When Pt(acac)2 on the bare copper (111) surface (coverage 0.67 per nm², intact) is calculated with rev-vdW-DF2, the shortest bond from adsorbate Pt to surface Cu is 2.88 Å.